| crystal | symmetry | system | functional | result |
|---|---|---|---|---|
| MgVO₂ | R3̄m, #166 | - | r²SCAN | density 4.67 g/cm³; energy above competing phases 10 meV/atom; cohesive energy 5.62 eV/atom |
| cubic TlMnCl3 | Pm-3m | - | PBE+U | net magnetic moment 0.0 μB/atom |
| Rb₂CuCoCl₆ | I4/mmm, #139 | - | HSE | computed band gap 2.3 eV |
| CrGeO4 | I41md | - | HSE | computed band gap 1.2 eV |
| NiMnS₂ | R3m, #160 | start: HSE06 | G₀W₀@HSE06 | band gap by G0W0 from HSE06 2.22 eV; least direct gap within one spin by G0W0 from HSE06 3.02 eV; splitting of the conduction edge between the spins by G0W0 from HSE06 0.16 eV; splitting of the valence edge between the spins by G0W0 from HSE06 0.00 eV |
| WS₄ | Cm, #8 | - | r2SCAN+rVV10 | formation energy -0.5 eV/atom |
| PdPb₇ | I4/m, #87 | - | r²SCAN | density 11.05 g/cm³; cohesive energy 3.05 eV/atom; states at Fermi level 0.445 per eV per atom |
| BaAl4Te7 | Pmn21 | - | r2SCAN+rVV10 | net magnetic moment 0.0 μB/atom |